amorphous InGaZnO₄ quenched at 270 K/ps, Zn atom (bonded to 5 O at 2.00 to 2.43 Å), defect-free, quenched sample 6; LAK on r²SCAN geometries (remark: such values missed their lab check; a learned potential made the glass); quadrupole coupling C_Q of ⁶⁷Zn 22.0 MHz